Calculated properties

crystal, symmetry, theory, remark, formation energy per atom [eV per atom]
Sb3AsAg4Se8, "R-3m, #166", r2SCAN+D3(BJ), -, -0.18
NiAg2CuIr3, "Cm, #8", HSE06 hybrid DFT, -, 0.43
ZrTi2AgN, "P4/mmm, #123", OFR2, doubtful: it includes the strain energy of another functional's geometry, -0.86
SrMgAuAg, R3m, r2SCAN meta-GGA, -, -0.49